interstitial Pb in OSG (SiCOH) (a quarter of bridging linkages CH2), charge state +2, averaged over the lowest-energy site in each cell / r²SCAN (remark: this method missed its lab check; the glass is a bond-switching model) / minimum interatomic distance to Pb 2.51 Å